* H interstitial in amorphous In-Hf-Zn-O (In:Hf:Zn = 3:1:2), 145-atom model no. 2: DD-PBE0 + transition-state theory with r2SCAN prefactors (remark: a learned potential made the glass; the activation energy is too high, to judge by measurements on In-Ga-Zn oxides) log D (base 10, D in cm²/s) for the +1 charge state at 100 °C -16.6, log D (base 10, D in cm²/s) for the +1 charge state at 200 °C -13.2, log D (base 10, D in cm²/s) for the +1 charge state at 300 °C -11.0, log D (base 10, D in cm²/s) for the +1 charge state at 400 °C -9.5
* H interstitial defect in amorphous Ga₂O₃, 180-atom model no. 8: HSE06 (relaxed in HSE06) + transition-state theory with r2SCAN prefactors (remark: a learned potential made the glass; the activation energy is too high, to judge by measurements) log10 of the defect diffusion coefficient in cm²/s at 100 °C, with the Fermi level at the CBM and trapping at charge -1 -17.8, log10 of the defect diffusion coefficient in cm²/s at 200 °C, with the Fermi level at the CBM and trapping at charge -1 -14.3, log10 of the defect diffusion coefficient in cm²/s at 300 °C, with the Fermi level at the CBM and trapping at charge -1 -12.2, log10 of the defect diffusion coefficient in cm²/s at 400 °C, with the Fermi level at the CBM and trapping at charge -1 -10.7
* hydrogen interstitial in low-density a-InGaZnO₄ with a density of 5.53 g cm⁻³, 168-atom model no. 4: HSE06 + transition-state theory with r2SCAN prefactors (remark: a learned potential made the glass; the activation energy is too high, to judge by measurements; corrected for the glass's own relaxation) log D (base 10, D in cm²/s) for the +1 charge state at 100 °C -19.3
* an O vacancy in amorphous In-Ga-Zn oxide (In:Ga:Zn = 5:1:6), 162-atom sample no. 2: HSE06 (relaxed in HSE06) + transition-state theory with r2SCAN prefactors (remark: a learned potential made the glass; not checked against measurements; corrected for the glass's own relaxation) log D (base 10, D in cm²/s) for the +2 charge state at 100 °C -20.1, log D (base 10, D in cm²/s) for the +2 charge state at 200 °C -15.8, log D (base 10, D in cm²/s) for the +2 charge state at 300 °C -13.1
* H interstitial in amorphous In-Ga-Zn-O (In:Ga:Zn = 2:1:1), mean value over samples: r2SCAN + transition-state theory (remark: a learned potential made the glass; the activation energy is too high, to judge by measurements) log D (base 10, D in cm²/s) for the +1 charge state at 100 °C -17.8
* interstitial H in amorphous In-Al-Zn oxide (In:Al:Zn = 3:1:2), 154-atom sample no. 1: HSE06 + transition-state theory with r2SCAN prefactors (remark: a learned potential made the glass; the activation energy is too high, to judge by measurements on In-Ga-Zn oxides) log D (base 10, D in cm²/s) for the +1 charge state at 100 °C -18.3, log D (base 10, D in cm²/s) for the +1 charge state at 200 °C -14.7, log D (base 10, D in cm²/s) for the +1 charge state at 300 °C -12.4, log D (base 10, D in cm²/s) for the +1 charge state at 400 °C -10.7
* hydrogen interstitial defect in a-In-Ga-O, In/Ga = 1/1, 180-atom model no. 1: HSE06 (relaxed in HSE06) + transition-state theory with r2SCAN prefactors (remark: a learned potential made the glass; the activation energy is too high, to judge by measurements) log D (base 10, D in cm²/s) for the +1 charge state at 100 °C -19.0, log D (base 10, D in cm²/s) for the +1 charge state at 200 °C -15.1, log D (base 10, D in cm²/s) for the +1 charge state at 300 °C -12.8, log D (base 10, D in cm²/s) for the +1 charge state at 400 °C -11.1
* H interstitial in amorphous In-Ga-Zn-O (In:Ga:Zn = 3:2:1), 174-atom model no. 2: HISS + transition-state theory with r2SCAN prefactors (remark: a learned potential made the glass; the activation energy is too high, to judge by measurements) log10 of the defect diffusion coefficient in cm²/s at 100 °C, with the Fermi level at the CBM and trapping at charge -1 -16.3